Computed values

In5LaMn (space group P4/mmm), Hg dopant on an In site (12-fold site), 1 of 20 replaced by PBEsol => cell parameter a 4.677 Å, length of lattice vector c 7.612 Å, mean distance between the dopant and its 12 nearest neighbours 3.298 Å, ΔV_atom/V_atom -0.177 %
Ca4IrO6 (space group R-3c), P substituting for O, 8.33% P by SOGGA (remark: doubtful: the moment doesn't fit the electron count, so bands are partly filled on this k-mesh) => net spin magnetisation per cell 0.638 μB, maximum spin magnetic moment on a single atom 0.163 μB
BaCuSbSe3 (space group P21/m) by LDA => CBM effective mass 0.25 m_0
NOTi10 (space group P-1) by AM05 (remark: doubtful: it includes the strain energy of another functional's geometry) => mixing enthalpy with respect to C2/c Ti5O and C2/c Ti5N -3.071 meV atom⁻¹
GeMgTa (space group P4/nmm) by vdW-DF3-opt2 (remark: doubtful: it includes the strain energy of another functional's geometry) => ΔH_f -0.25 eV atom⁻¹
Al4Co3(0001) surface (space group R-3m), film thickness 12.8 Å by WC (remark: doubtful: it includes the strain energy of another functional's geometry) => γ_surf 1.83 J m-2
CuH2O6Se2 (space group P21/c), Bi dopant on a Cu site, 1 of 4 replaced by vdW-DF-cx (remark: not the ground state) => calculated HOMO-LUMO gap 0.000 eV
InS6Sb3 (space group P21/m), free-standing 2D crystal, N = 2 layers by rVV10 (remark: doubtful: the cells may differ in a second way, such as a distortion that only some of them made, so their differences needn't come from the stated change) => harmonic average of the effective mass of holes over crystal directions 0.701 m_0
Ba2NaNi3O6 (space group Fmmm), neutral Na self-interstitial, 24 atoms/cell by PBEsol+SOC => calculated widest gap in the density of states around E_F 1.041 eV, calculated HOMO-LUMO gap 0.000 eV
AlB7Sb8 (space group Imm2) by r2SCAN => volume 20.6 A^3/atom
BeCuGaS4Zn (space group I-4) by PBEsol => mass per unit volume 4.014 g/cm3, mean nearest-neighbor separation 2.178 Å, cell parameter a 5.202 Å, length of lattice vector c 10.27 Å, average distance from Be to its 4 nearest neighbors 2.111 Å, average distance from Zn to its 4 nearest neighbors 2.324 Å
S3Se4TeZn8 (space group Pm), neutral Se self-interstitial, pure-element reservoirs, 32-atom supercell by PBEsol => energy of formation 2.30 eV
RuZn4(110) surface (space group I4/m), film thickness 17.7 Å by HISS => calculated band-gap energy 0.00 eV
S2SbTe3Y6 (space group C2/m), neutral Y self-interstitial, 36 atoms/cell by PBEsol => density of electronic states g(E) within roughly 0.4 eV on either side of the Fermi level 0.452 states/eV per atom
F5H3Ti4 (space group P-43m) by PBEsol => mass per unit volume 4.206 g/cm3, mean nearest-neighbor separation 2.064 Å, cell parameter a 4.853 Å, average distance from H to its 4 nearest neighbors 2.065 Å, average distance from F to its 4 nearest neighbors 2.126 Å
HgZnSeTe (space group P-4m2), Au substituting for Zn (next to 4 Se), 1 in 8 by AM05 (remark: doubtful) => net spin magnetisation per cell 0.001 μB, maximum spin magnetic moment on a single atom 0.000 μB
BCuSSe(010) surface (space group Cc), film thickness 3.6 Å by HISS => calculated band-gap energy 3.28 eV
HfTa7C8 (space group P2/m), neutral Ta vacancy (site 2 of 5), 32-atom cell by r²SCAN+SOC => density of electronic states g(E) within roughly 0.4 eV on either side of the Fermi level 0.260 states/eV per atom
Ga5Rh3 (space group P-1), Hg dopant on a Ga site (site 2 of 5), 1 of 20 replaced by r2SCAN => substitution energy 1.69 eV
CaCoNiGe2 (space group I-4m2) by PBEsol => net magnetic moment μ 0.14 μB/atom
Ca2Ni3ZnSi4 (space group C222), Fe substituting for Ni (4-fold site), 1 in 9 by PBEsol => substitution energy 0.65 eV
LiRbSe2Zn (space group I-4m2), neutral Zn antisite on the Li site, 25 atoms/cell by HSE06 => calculated widest gap in the density of states around E_F 2.831 eV, calculated HOMO-LUMO gap 0.000 eV
In5AlAs6 (space group P31m), (10-10) surface, 19.1 Å film by r2SCAN => ionization energy 5.12 eV
O3TiZn (space group Cmc21) by LDA => calculated smallest direct gap 2.476 eV [observed: O3TiZn (R-3): band gap = 3.1 eV]
BaCoTaO5 (space group C2/c), (110) surface, 10.6 Å film by PBEsol => γ_surf 0.64 J m-2
Cu2FrLiNa2P2 (space group C2/m) by HSE06 (remark: doubtful: the cell and its end members may not have kept one structure) => mixing enthalpy with respect to R-3m FrNa2Cu3P2 and R-3m FrNa2Li3P2 -20.30 meV atom⁻¹
Au3CuSn4 (space group P-3m1), neutral missing Au atom (site 4 of 4), pure-element reservoirs, 48-atom supercell by r²SCAN+SOC (remark: doubtful: it includes the strain energy of another functional's geometry) => energy of formation 0.49 eV
InPd7Sb2(100) surface (space group I4/mmm), film thickness 8.0 Å by SOGGA => workfunction 4.47 eV
1T-S2Ti, Ag dopant on a Ti site, 1 of 9 replaced by r²SCAN+D3(BJ) => cell parameter a 3.415 Å, length of lattice vector c 5.690 Å, mean distance between the dopant and its 6 nearest neighbours 2.513 Å, ΔV_atom/V_atom 0.532 %
CdN2Si (space group Pna21), P dopant on a N site (site 2 of 2), 1 of 16 replaced by optB86b-vdW (remark: doubtful: it includes the strain energy of another functional's geometry) => substitution energy 2.25 eV
ordered W0.75Mo0.25 (space group C2/m), neutral missing Mo atom, 32-atom cell, Mo-rich growth conditions by HSE06 (remark: doubtful: it includes the strain energy of another functional's geometry) => energy of formation 4.01 eV
AlCu2Se4Zn (space group I-42m), Ge dopant on an Al site, 1 of 4 replaced by r2SCAN => cell parameter a 5.535 Å, length of lattice vector c 11.29 Å, mean distance between the dopant and its 4 nearest neighbours 2.417 Å, ΔV_atom/V_atom 0.210 %